First-principles data

DFT-PBE run on rhombohedral MnMgAs2 (No. 160) finished: density of states within about 0.2 eV of the Fermi level = 0.345 states/eV per atom, mean Fermi velocity = 4.484 10⁵ m/s, spin polarisation near the Fermi level = 98.77 %, largest spin moment on one atom = 3.181 μB
AM05 run on C15 V2Zr (No. 227) finished: density of states within about 0.2 eV of the Fermi level = 2.099 states/eV per atom
r2SCAN+rVV10 run on orthorhombic SnPbMg (No. 69) finished: density of states within about 0.2 eV of the Fermi level = 0.462 states/eV per atom
PBE+D3(BJ) run on hexagonal MoTaS4 (No. 187), (0001)-plane biaxial strain: +1.5% finished: density of states within about 0.2 eV of the Fermi level = 0.396 states/eV per atom, energy relative to the unstrained cell = 6.326 meV/atom, mean in-plane stress, positive in tension = 3.880 GPa
DFT-PBEsol run on orthorhombic Ti2CN (No. 59), +0.8% [100] uniaxial strain finished: density of states within about 0.2 eV of the Fermi level = 0.285 states/eV per atom, energy relative to the unstrained cell = 0.895 meV/atom, uniaxial stress, positive in tension = 3.874 GPa
DFT (LDA) run on RuIr2Si6 (P-3m1) finished: density of states within about 0.2 eV of the Fermi level = 0.472 states/eV per atom
vdW-DF-cx run on PdPtCo2O4 (C2/m) finished: density of states within about 0.2 eV of the Fermi level = 0.182 states/eV per atom
DFT (LDA) run on orthorhombic PbSi4CGe4 (No. 44), under biaxial strain of +3% in the (001) plane, other dimensions fixed (remark: doubtful) finished: density of states within about 0.2 eV of the Fermi level = 0.127 states/eV per atom
DFT-PBE run on LaRu2Si2 (I4/mmm) finished: density of states within about 0.2 eV of the Fermi level = 0.448 states/eV per atom, Drude plasma energy (mean over directions) = 4.125 eV, Drude plasma energy (in the basal plane) = 3.296 eV, Drude plasma energy (along c) = 5.414 eV, resistivity times mean free path, ρλ (mean over directions) = 16.17 10⁻¹⁶ Ω m², resistivity times mean free path, ρλ (in the basal plane) = 24.57 10⁻¹⁶ Ω m²
PBEsol+SOC run on tetragonal Th2AsN2 (No. 139), pressurized to 2 GPa finished: density of states within about 0.2 eV of the Fermi level = 0.525 states/eV per atom
DFT-PBE run on orthorhombic MoW (No. 74) finished: density of states within about 0.2 eV of the Fermi level = 0.535 states/eV per atom, mean Fermi velocity = 7.201 10⁵ m/s, Drude plasma energy (mean over directions) = 7.604 eV, resistivity times mean free path, ρλ (mean over directions) = 7.476 10⁻¹⁶ Ω m²
vdW-DF run on CsCl-type LaIn (Pm-3m) finished: density of states within about 0.2 eV of the Fermi level = 0.657 states/eV per atom, mean Fermi velocity = 3.509 10⁵ m/s, shear modulus (Hill average) = 19.55 GPa
DFT-r2SCAN run on orthorhombic Pb2LaNaO6 (No. 38) (remark: doubtful) finished: density of states within about 0.2 eV of the Fermi level = 0.024 states/eV per atom
DFT (LDA) run on orthorhombic NiPtFeMn (No. 65), pressurized to 3 GPa (remark: doubtful) finished: density of states within about 0.2 eV of the Fermi level = 1.305 states/eV per atom
PW91 run on hexagonal CuKI3 (No. 194) finished: density of states within about 0.2 eV of the Fermi level = 0.654 states/eV per atom
vdW-DF-cx run on NbMoTe4 (P-6m2) finished: density of states within about 0.2 eV of the Fermi level = 0.568 states/eV per atom
DFT-r2SCAN run on tetragonal InThTe (No. 129), lattice parameters set to ThBiTe values finished: density of states within about 0.2 eV of the Fermi level = 0.553 states/eV per atom, shear modulus (Hill average) = 31.26 GPa, Young's modulus (Hill average) = 78.29 GPa, elastic constant C11 = 84.46 GPa, elastic constant C12 = 44.62 GPa, elastic constant C13 = 33.35 GPa
DFT-PBE run on orthorhombic NbTaAsP (No. 44) finished: density of states within about 0.2 eV of the Fermi level = 0.173 states/eV per atom
optB88-vdW run on hexagonal TaSSe (No. 187) finished: density of states within about 0.2 eV of the Fermi level = 0.813 states/eV per atom
DFT-PBEsol run on cubic CSi7 (No. 215) finished: density of states within about 0.2 eV of the Fermi level = 0.067 states/eV per atom, shear modulus (Hill average) = 70.05 GPa, Young's modulus (Hill average) = 173.4 GPa, elastic constant C11 = 180.7 GPa, elastic constant C12 = 74.90 GPa, elastic constant C44 = 84.52 GPa
PW91 run on cubic InLi2Tm (No. 225) finished: density of states within about 0.2 eV of the Fermi level = 2.319 states/eV per atom, mean Fermi velocity = 0.979 10⁵ m/s, spin polarisation near the Fermi level = -83.17 %, largest spin moment on one atom = 1.364 μB
LDA (VWN) run on HfS2 (P63/mmc) (remark: doubtful) finished: density of states within about 0.2 eV of the Fermi level = 0.151 states/eV per atom
optB86b-vdW run on cubic CdAs (No. 225) finished: density of states within about 0.2 eV of the Fermi level = 0.577 states/eV per atom, mean Fermi velocity = 8.850 10⁵ m/s
PBE+D3(BJ) run on monoclinic Zn2Ge2Se3Te3 (No. 8), lattice parameters set to Zn2Si2Se3Te3 values (remark: doubtful) finished: density of states within about 0.2 eV of the Fermi level = 0.434 states/eV per atom
DFT (LDA) run on SnGe (I-4m2), at 4 GPa finished: density of states within about 0.2 eV of the Fermi level = 0.396 states/eV per atom, mean Fermi velocity = 13.29 10⁵ m/s
AM05 run on cubic ZrHfCd2O6 (No. 225) (remark: doubtful) finished: density of states within about 0.2 eV of the Fermi level = 0.070 states/eV per atom
DFT-PBEsol run on Cr2FeRuN (P4/mmm), +2% biaxial strain in the (110) plane finished: density of states within about 0.2 eV of the Fermi level = 1.246 states/eV per atom, energy relative to the unstrained cell = 15.31 meV/atom, mean in-plane stress, positive in tension = 11.26 GPa
DFT (LDA) run on rhombohedral CrTiCSi (No. 160) finished: density of states within about 0.2 eV of the Fermi level = 0.960 states/eV per atom, mean Fermi velocity = 2.333 10⁵ m/s
vdW-DF-C09 run on rhombohedral AgCoMn2Sb2 (No. 160) finished: density of states within about 0.2 eV of the Fermi level = 0.342 states/eV per atom, spin polarisation near the Fermi level = 74.20 %, largest spin moment on one atom = 4.044 μB
DFT-r2SCAN run on hexagonal PtLi2 (No. 194) finished: density of states within about 0.2 eV of the Fermi level = 0.117 states/eV per atom
AM05 run on rhombohedral Ni2CoFe (No. 166), (0001)-plane biaxial strain: -1% finished: density of states within about 0.2 eV of the Fermi level = 1.054 states/eV per atom, mean Fermi velocity = 3.064 10⁵ m/s, spin polarisation near the Fermi level = -61.31 %, largest spin moment on one atom = 2.302 μB, energy relative to the unstrained cell = 3.329 meV/atom, mean in-plane stress, positive in tension = -5.072 GPa
DFT-PBEsol run on FeCo2NiB4 (Amm2), -1.2% uniaxial strain along [001] finished: density of states within about 0.2 eV of the Fermi level = 0.357 states/eV per atom, spin polarisation near the Fermi level = 2.69 %, largest spin moment on one atom = 0.453 μB, energy relative to the unstrained cell = 1.530 meV/atom, uniaxial stress, positive in tension = -5.404 GPa